First-principles data

* α-quartz SiO2 (space group P3221), Mg on Si's site next to interstitial Li: PBE0 (+1/0) defect level above the top of the valence band 1.53 eV, (0/-1) defect level above the top of the valence band 2.39 eV